{"formula": "MgZrN2", "sg": "Pnma", "xc": "Hartree-Fock", "calculated lowest direct band-gap energy E_dir [eV]": 9.630}
{"formula": "Ni2AuSi", "sg": "P4/mmm", "xc": "DFT (PBEsol)", "bulk modulus [GPa]": 209}
{"formula": "Mg3Te2S", "sg": "Cc", "case": "at 0.5 GPa", "xc": "r2SCAN meta-GGA", "lowest optical phonon frequency at Γ (imaginary shown as negative) [cm-1]": 46.39, "ε∞ (isotropic average)": 4.707, "static refractive index n(0) averaged over directions": 2.170}
{"formula": "Ru4S3OCl4", "sg": "P3m1", "xc": "rVV10", "calculated E_gap [eV]": 0.00}